Computed values

Formula & System & Functional & Remark & Result \\
\hline
a shorted capacitor of tetragonal (P4mm) BaTiO3 (001) between O-ended IrO2(110) electrodes & 11 cation planes thick, ending in TiO2, rutile IrO2 strained to fit the film, abrupt single-domain model, polarity named as it started, planes counted from the interface that the polarization points away from & r2SCAN+rVV10 & not checked against measurements; the film didn't stay uniform, so its phase and any polarization are only the starting ones & mean cation Bader charge in cation plane 7 2.29 e; mean cation Bader charge in cation plane 8 1.56 e; mean cation Bader charge in cation plane 9 2.28 e; mean cation Bader charge in cation plane 10 1.56 e; mean cation Bader charge in cation plane 11 2.22 e \\
bare (10-10) face of AlN & surface Al atom (bonded to 3 N, and to O of the adsorbate; level with the adsorbate-free surface's top heavy atom) beside reacted AlMe2(OiPr) (split into C4H10AlO (on Al and N) and CH3 (on Al)), coverage 0.59 per nm² & r2SCAN+rVV10 & other products may be lower & shortest bond length Al-N 1.80 Å; longest bond length Al-N 1.90 Å; bond length Al-O (to the adsorbate) 1.89 Å \\
bare Pt(111) & N atom (in C2H6N; bonded to 2 C, and to 2 Pt of the surface) of the adsorbed product of the step SiMe3* → SiMe2* + Me* (earlier: SiMe3(NMe2) dissociates at its bond to NMe2), coverage 0.94 per nm² & r2SCAN ΔSCF on r2SCAN+rVV10 geometries & its lab check passed, but had no case like this; the program warned about the relaxation's electronic state; the product may have lower forms & core-level N 1s binding energy (from the Fermi level, calibrated to one measured line) 398.50 eV \\
zircon-type HfO4Si & bismuth at the silicon position (Bi_{Si}) & DFT-HSE06 & a further charge may be stable; the carriers may be the host's own; a charge may not be stable; this method missed its lab check & lowest stable charge -5 e \\
AlF on Rh(100) & - & detailed balance with unit sticking on r2SCAN+rVV10//rev-vdW-DF2 & the same calculation in rev-vdW-DF2 missed its lab check on binding energies & log10 of the desorption rate constant in s⁻¹ (200 °C) -28.2; log10 of the desorption rate constant in s⁻¹ (300 °C) -20.5; log10 of the desorption rate constant in s⁻¹ (400 °C) -15.2 \\
C-type O3Y2 & oxygen–yttrium divacancy (V_{O}–V_{Y}), charge -3, on the Y site with 6 O at 2.28 Å, atom: O with 3 Y at 2.13 to 2.24 Å, 2.6 Å from the defect & HSE06 ΔSCF on r2SCAN geometries & such values missed their lab check & core-level O 1s binding-energy shift (relative to the perfect crystal) -1.59 eV \\
(2×1)-reconstructed Si0.5Ge0.5(100) with each dimer atom capped by a single Cl & surface Si atom (bonded to Cl, Si and 2 Ge, and to N of the adsorbate; 1.7 Å below the adsorbate-free surface's top heavy atom) beside intact adsorbed Hf(NMe2)4, coverage 0.82 per nm² & r2SCAN on r2SCAN+rVV10 geometries & one random arrangement of the alloy; at best metastable, as a reacted form is lower; less sure, as electrons probably drifted into a level that the hole pulls down & Bader charge of Si (with the core hole, counting its charge) 0.24 e \\
anatase TiO2 co-doped with 1 La substituting for Ti and 1 interstitial Li per 16 formula units & lowest arrangement found, stress-free, space group P1 & DFT-PBEsol & not checked against measurements & lowest zone-center optical phonon (49-atom cell, no LO-TO splitting) 59 cm-1; highest zone-center optical phonon (49-atom cell, no LO-TO splitting) 900 cm-1 \\
a single Ru adatom at a B step (with a triangular microfacet) of Au(111) & - & r2SCAN+rVV10 & the adatom is metastable, as it's lower once it enters or rearranges the surface & distance to the nearest Au atom (at the step's foot) 2.60 Å; Bader charge (at the step's foot) 0.51 e; magnitude of its Hirshfeld spin moment (at the step's foot) 2.71 μB \\
loss of one O atom from adsorbed HCHO to the Ir(100) surface, leaving CH2* and O* & - & harmonic transition-state theory on RPBE//rev-vdW-DF2 & - & log10 of the forward rate constant in s⁻¹ (200 °C) 5.3; log10 of the forward rate constant in s⁻¹ (300 °C) 6.8; log10 of the forward rate constant in s⁻¹ (400 °C) 7.8; log10 of the backward rate constant in s⁻¹ (300 °C, per site at unit coverages) 3.8; log10 of the reaction probability per collision from the gas (300 °C) -5.4 \\
hydroxyl-terminated α-Al2O3(0001) (15.3 μ-OH/nm²) & band of the bend of OH bonded to two Al (mixed with the rock of CH3 bonded to Al; the 2nd highest in wavenumber of 3 such; 2 modes per cell) at the reacting site after the step O-SiMe3* + Al2Me6 → O-Al2Me5* + SiMe4 (earlier: SiMe3(NMe2) binds at O-H and loses NMe2 as HNMe2), 1.4 nm² cell & r2SCAN+rVV10 & not checked against measurements; the product may have lower forms; less sure, as it couples to atoms that were held & infrared intensity (per cell, field normal to the surface) 7.6 km/mol \\
monoclinic HfO2 & carbon at the oxygen position complexed with silicon at the hafnium position (C_{O}–Si_{Hf}), charge -1, spin 1/2, on the O site with 4 Hf at a mean 2.20 Å, about C1 symmetry, nucleus: O with 1 Si at 1.66 Å and 2 Hf at 2.06 to 2.14 Å, 2.74 Å from the atom with the most spin & r2SCAN on HSE06 geometries & this charge is never the stable one & quadrupole coupling eQVzz/h of ¹⁷O -2.07 MHz; net spin on the atom (in its Voronoi cell) 0.015 electrons \\